Calculated properties

r2SCAN + T-matrix and Boltzmann transport run on 3C-SiC, Si-site Sb (Sb_Si), charge +1, no free-carrier scattering, 1e20 defects/cm³ (remark: this method missed its lab check on dopants that give free carriers; the defect's scattering is probably a little low) finished: mean phonon-defect scattering rate (2 THz) = 1.0 ns⁻¹, mean phonon-defect scattering rate (3 THz) = 9.4 ns⁻¹, mean phonon-defect scattering rate (4 THz) = 95 ns⁻¹, mean phonon-defect scattering rate (6 THz) = 220 ns⁻¹, mean phonon-defect scattering rate (8 THz) = 77 ns⁻¹, mean phonon-defect scattering rate (12 THz) = 59 ns⁻¹